Simulation summary

Q: What does r2SCAN+D3(BJ) give for the point defect Bi_Si in InSiTe₃ [P3̄1m, No. 162] (dopant: Bi, 16.7%)?
A: The cell parameter a is 7.171 Å, the lattice parameter c is 7.207 Å, the mean dopant-site bond length (CN = 4) is 2.859 Å and the lattice volume change on a per-atom basis is 2.670 %.

Task: estimate the PBEsol result for Fe3Al4 [C2/m].
Answer: cell parameter a 9.996 Å, lattice parameter b 7.431 Å, lattice parameter c 7.667 Å and cell angle beta (conventional cell) 106.3 degrees

Q: What does HSE06 give for the point defect Y_In in indium monosulfide [Pnnm, No. 58] (1 in every 16 substituted)?
A: The cell parameter a is 4.529 Å, the lattice parameter b is 10.93 Å, the lattice parameter c is 3.988 Å, the mean dopant-site bond length (CN = 4) is 2.728 Å and the lattice volume change on a per-atom basis is -3.377 %.

Q: What does r2SCAN give for the point defect As_Sn in Ag₅Mg₆Sn [Immm, No. 71] (1 in every 4 substituted) (remark: doubtful: the k-mesh, or the interpolation on it, may be too coarse)?
A: The cell parameter a is 4.685 Å, the lattice parameter b is 6.753 Å and the lattice parameter c is 14.16 Å.

Task: estimate the r2SCAN result for the point defect Mg_Ag in AgCsS₃Te [P2₁/c, No. 14] (1 in every 4 substituted).
Answer: cell parameter a 7.862 Å, lattice parameter b 11.02 Å, lattice parameter c 8.725 Å, mean dopant-site bond length (CN = 4) 2.465 Å and lattice volume change on a per-atom basis -0.428 %

Task: estimate the r2SCAN+rVV10 result for FeO₃Pb [R3̄, No. 148].
Answer: cell parameter a 5.088 Å, ρ_calc 7.084 g/cm³, mean nearest-neighbour distance 1.981 Å and Fe–neighbour distance averaged over the 6 closest atoms 1.919 Å

Q: What does r2SCAN give for Cd2HgZn3S6 [P3m1]?
A: The cell parameter a is 3.968 Å and the lattice parameter c is 19.75 Å.

Task: estimate the r2SCAN result for Mg substituting for Ga (site 2 of 7) in InGa7N8 [Pm] (1 in 14).
Answer: cell parameter a 5.608 Å, lattice parameter b 3.226 Å, lattice parameter c 10.56 Å, mean dopant-site bond length (CN = 4) 2.042 Å and lattice volume change on a per-atom basis 0.631 %

Q: What does r2SCAN give for In substituting for Cd (site 1 of 8) in Cd4S3Se [R3m] (1 in 24)?
A: The cell parameter a is 4.212 Å, the mean dopant-site bond length (CN = 4) is 2.543 Å and the lattice volume change on a per-atom basis is 0.737 %.

Task: estimate the HSE06 result for FeBi2SnO6 [P21/c].
Answer: cell parameter a 5.521 Å, lattice parameter b 6.027 Å, lattice parameter c 9.457 Å, ρ_calc 8.829 g/cm³, mean nearest-neighbour distance 2.098 Å and cell angle beta (conventional cell) 124.6 degrees

Q: What does r2SCAN give for AuCuPtTi [I4̄m2, No. 119]?
A: The cell parameter a is 3.928 Å and the lattice parameter c is 7.667 Å.

When BaNiO3 (P63/mmc) is measured, a = 5.629, c = 4.811 Å (2H-BaNiO3 type).
Task: estimate the r2SCAN result for 2H-barium nickelate.
Answer: cell parameter a 5.648 Å and lattice parameter c 4.784 Å

Q: What does PBEsol give for K3Na3Bi2 [Cm]?
A: The cell parameter a is 9.726 Å, the lattice parameter b is 5.624 Å, the lattice parameter c is 10.75 Å, the ρ_calc is 3.413 g/cm³, the mean nearest-neighbour distance is 3.375 Å and the Bi–neighbour distance averaged over the 11 closest atoms is 3.558 Å.

Q: What does r2SCAN give for the point defect Zn_Pt in PtSnTi₆ [Pm3̄, No. 200] (1 in every 4 substituted)?
A: The cell parameter a is 5.124 Å, the mean dopant-site bond length (CN = 12) is 2.881 Å and the lattice volume change on a per-atom basis is 0.308 %.

Task: estimate the r2SCAN result for the point defect P_C (site 6 of 6) in C₃GeSi [Cm, No. 8] (1 in every 18 substituted).
Answer: cell parameter a 10.59 Å, lattice parameter b 2.883 Å, lattice parameter c 7.750 Å, mean dopant-site bond length (CN = 3) 1.881 Å and lattice volume change on a per-atom basis 4.059 %

Q: What does PBEsol give for iron indium selenide [I4̄2m, No. 121]?
A: The cell parameter a is 5.772 Å, the lattice parameter c is 11.23 Å, the ρ_calc is 5.337 g/cm³, the mean nearest-neighbour distance is 2.458 Å and the In–neighbour distance averaged over the 4 closest atoms is 2.615 Å.

Q: What does r2SCAN give for the point defect In_Sn (site 2 of 2) in GeO₈Sn₃ [C222, No. 21] (1 in every 9 substituted)?
A: The cell parameter a is 5.570 Å, the lattice parameter b is 9.890 Å, the lattice parameter c is 5.589 Å, the mean dopant-site bond length (CN = 6) is 2.129 Å and the lattice volume change on a per-atom basis is 0.680 %.

Task: estimate the r2SCAN result for Te substituting for P (site 1 of 2) in Al3PAs2 [Pm] (1 in 8).
Answer: cell parameter a 6.909 Å, lattice parameter b 3.981 Å, lattice parameter c 9.745 Å, mean dopant-site bond length (CN = 4) 2.686 Å and lattice volume change on a per-atom basis 1.211 %

Q: What does r2SCAN give for Sc12ZrAl3 [P4/mmm]?
A: The cell parameter a is 4.455 Å and the lattice parameter c is 18.07 Å.

Task: estimate the r2SCAN result for the point defect P_S (next to 1 Ag, 1 Ge and 2 Rh) in AgGeRhS₄ [Imma, No. 74] (1 in every 16 substituted).
Answer: cell parameter a 7.196 Å, lattice parameter b 7.300 Å, lattice parameter c 10.05 Å, mean dopant-site bond length (CN = 4) 2.361 Å and lattice volume change on a per-atom basis 0.213 %

Q: What does r2SCAN give for PSeYZr [R3m, No. 160]?
A: The cell parameter a is 3.831 Å and the lattice parameter c is 20.29 Å.

Q: What does r2SCAN give for the point defect Pb_Li in LiO₆ScTi₂ [Pmc2₁, No. 26] (1 in every 4 substituted)?
A: The cell parameter a is 7.564 Å, the lattice parameter b is 5.146 Å, the lattice parameter c is 5.381 Å, the mean dopant-site bond length (CN = 4) is 2.415 Å and the lattice volume change on a per-atom basis is 3.191 %.

Task: estimate the r2SCAN result for YIn3N4 [Pm-3m].
Answer: cell parameter a 4.732 Å

Task: estimate the r2SCAN result for the point defect Lu_Sr in Ca₃O₄Sr [Pm3̄m, No. 221] (1 in every 4 substituted).
Answer: cell parameter a 4.859 Å, mean dopant-site bond length (CN = 6) 2.270 Å and lattice volume change on a per-atom basis -2.539 %